First-principles data

Compound, Symmetry, Functional, Result
C10H17Br2N3, P21, r2SCAN+rVV10, effective hole mass along a direction tilted 2° from the c axis 2.9 m_e; b-axis hole effective mass 9.5 m_e; m_h* (2° from a*) 24 m_e
chalcopyrite CuBSe2, -, r2SCAN, valence-band hole effective mass within the ab plane 0.67 m_e; hole effective mass along c 0.44 m_e
K2HgZnBr6, No. 146, r2SCAN+rVV10, valence-band hole effective mass within the ab plane 3.2 m_e; hole effective mass along c 9.9 m_e
CsSeCN, No. 62, r2SCAN+rVV10, "a-axis hole mass m_h,a 1.2 m_e; hole effective mass along c 8.6 m_e"
CsKBi2O4, C2, r2SCAN, effective hole mass along a direction tilted 18° from the c axis 1.1 m_e; b-axis hole effective mass 3.6 m_e; m_h* (18° from a*) 7.9 m_e
PdSi3P4, No. 121, r2SCAN, valence-band hole effective mass within the ab plane 0.42 m_e; hole effective mass along c 0.99 m_e
rhombohedral AgTaO3, No. 161, r2SCAN, valence-band hole effective mass within the ab plane 2.3 m_e; hole effective mass along c 3.8 m_e
NaLi2CrCl6, No. 15, r2SCAN+U, effective hole mass along a direction tilted 15° from the c axis 2.3 m_e; m_h* (15° from a*) 7.2 m_e
MnNpO4(OH)2, P-1, r2SCAN, hole mass 8° off [1−11] 0.35 m_e; hole mass 18° off [11−1] 1.7 m_e; hole mass 21° off [1−1−1] 5.9 m_e
Rb2Ba6Sb5HO, No. 140, r2SCAN+rVV10, valence-band hole effective mass within the ab plane 0.45 m_e; hole effective mass along c 26 m_e
Ba2YFeO5, No. 36, r2SCAN+U, "a-axis hole mass m_h,a 5.6 m_e; b-axis hole effective mass 36 m_e; hole effective mass along c 43 m_e"
NaZnSc(SO4)3, No. 161, r2SCAN, valence-band hole effective mass within the ab plane 2.1 m_e; hole effective mass along c 12 m_e